DFT results

Li5PS (P4/mmm) by r2SCAN => E_f -1.06 eV/atom
TiIrSi2 (Pmn21) by HSE06 (remark: doubtful: it includes the strain energy of another functional's geometry) => E_f -0.67 eV/atom
VZn2Ga (P4/mmm) by r2SCAN => E_f -0.17 eV/atom
ordered Ge0.75Sn0.25 (P3m1) by PBEsol => E_f 0.09 eV/atom